First-principles data

| compound | symmetry | system | theory | remark | result |
|---|---|---|---|---|---|
| CeSc₂In₉(BO₃)₁₂ | P3̄ | - | DFT-r2SCAN | - | theoretical density 5.12 g/cm³; signed distance to the hull of all other phases (positive above) 2 meV atom⁻¹; crystal binding energy relative to isolated atoms 6.04 eV per atom |
| InCrO3 | Pnma | (121) surface | r2SCAN+U | - | surface energy σ 1.54 J/m2 |
| LaIrSe₃ | Pnma | - | r2SCAN+rVV10 | - | E_form -1.34 eV per atom |
| NiPd₂AlSi₂ | Pnma | - | DFT-r2SCAN | - | net spin moment 0.00 Bohr magnetons per atom |
| ZrNi₂P₂ | I4/mmm | - | DFT-r2SCAN | - | B_0 189 GPa |
| Rh₂PtSn(0001) surface | R3̄m | - | RPBE | on (0001), next to Pt | RPBE dissociative adsorption energy of H₂ (adjacent fragments) -0.40 eV |
| Hg₂CdZnS₄ | P4̄ | - | DFT-r2SCAN | - | mean atomic volume 24.1 Å³ per atom |
| CoCu₂Be₈Al | R3m | - | DFT-r2SCAN | - | mean atomic volume 8.8 Å³ per atom |
| BeCo₂Al₆O₁₂ | R3̄m | neutral V_{O}, O-rich | r2SCAN+U | - | defect formation energy 6.69 eV |
| CuZn7Al7GeP8S8 | R3m | - | r2SCANh | - | E_form -0.83 eV per atom |
| Zr4C3As | P63/mmc | - | DFT-r2SCAN | - | shear modulus μ 135 GPa; elastic modulus 329 GPa |
| Y₃Pd₃Ga₈ | Immm | - | DFT-r2SCAN | - | theoretical density 7.53 g/cm³; signed distance to the hull of all other phases (positive above) -1 meV atom⁻¹; crystal binding energy relative to isolated atoms 4.16 eV per atom; total DOS at the Fermi energy 0.37 per eV per atom |
| beryllium oxide(112̄0) surface | R3m | - | DFT-r2SCAN | - | surface energy σ 1.62 J/m2 |
| MgScGaTiO₆ | P2/m | - | DFT-r2SCAN | - | net spin moment 0.00 Bohr magnetons per atom |
| KY₄Th₃As₆Te₂ | R3̄m | - | DFT-r2SCAN | - | theoretical density 6.65 g/cm³ |
| Cs₃Ba₇N | P4/mbm | - | DFT-HSE06 | - | theoretical energy band gap 0.00 eV |
| Ti₄SiB₆ | Cmmm | - | DFT-r2SCAN | the magnetic order is undecided | largest atomic magnetic moment 0.15 μB; saturation magnetisation μ_0M_s 0.06 T; absolute spin polarisation at the Fermi level 10 %; magnetic energy difference ΔE = E_other − E_FM (lowest-energy other order) 0.0 meV per magnetic atom |
| BeAl4As4Te | Imm2 | - | DFT-r2SCAN | - | theoretical density 3.96 g/cm³; signed distance to the hull of all other phases (positive above) 18 meV atom⁻¹; crystal binding energy relative to isolated atoms 3.77 eV per atom |
| GdAl₂₃Si₆O₄₈(001) surface | Pm | - | DFT-r2SCAN | - | surface energy σ 1.11 J/m2 |
| CuGa3P2S2 | P-4m2 | - | DFT-r2SCAN | - | B_0 86 GPa |
| PdW₁₈S₃₅ | P3m1 | - | vdW-DF3-opt2 | - | theoretical density 7.87 g/cm³; signed distance to the hull of all other phases (positive above) 24 meV atom⁻¹ |
| Ba₃Sr₆Mg₆Cu₆As₄P₈(001) surface | C2/m | - | DFT-r2SCAN | - | surface energy σ 0.72 J/m2 |
| RbSbS₂ | C2/c | - | r2SCAN+rVV10 | - | E_form -0.86 eV per atom |
| CsCl-type MgRh(211) surface | Pm3̄m | - | DFT-r2SCAN | - | WF 4.05 eV |
| LiMgMnIn12Ga2As16 | Fmm2 | (111) surface | RPBE | relaxed again to a volume 8% larger than its try's | adsorption energy of atomic hydrogen at the GGA-RPBE level -0.75 eV; OH adsorption energy (RPBE) -0.33 eV; DFT-RPBE adsorption energy of atomic hydrogen minus that of OH -0.42 eV |
| MgZnSi2As4 | I-4 | interstitial H | the study of a defect (r2SCAN, against HSE06's band edges) | - | defect formation energy at mid-gap under the most favorable growth conditions 1.75 eV |
| Hg₂₀BeS₂₁ | P3 | - | HSEsol | - | theoretical density 7.62 g/cm³; signed distance to the hull of all other phases (positive above) 12 meV atom⁻¹ |
| uranyl metaborate | C2/c | - | r2SCAN+rVV10 | - | shear modulus μ 36 GPa; elastic modulus 89 GPa |
| BaRu₂As₂ | P4/nmm | - | DFT-r2SCAN | - | E_form -0.52 eV per atom |
| Cu₂WTe₄ | I4̄2m | - | DFT-r2SCAN | - | B_0 19 GPa |
| Ag₄Hg₄V₃O₁₂(AsO₄) | P2 | - | DFT-r2SCAN | - | theoretical density 7.05 g/cm³; signed distance to the hull of all other phases (positive above) 2 meV atom⁻¹; crystal binding energy relative to isolated atoms 4.01 eV per atom |
| LiCrSiO4 | Imma | - | r2SCAN+U | - | mean atomic volume 9.2 Å³ per atom |